Calculated properties

Compound  Case  Theory  Remark  Segregation energy from the film's middle (negative if favorable) [eV per Nb]
a free-standing (101) film of 6 cation layers cut from tetragonal (P42/nmc) HfO2  indexed on a 3.6 × 3.6 × 5.2 Å cell, bare, doped with 1 Nb for Hf and 1 N for O per 45 Å² cell, dopants in the second cation layer  LDA on r2SCAN+rVV10 geometries  the same calculation in r2SCAN+rVV10 missed its lab check; the doped film is only metastable; the doped film is only metastable with the dopants in the middle  -0.097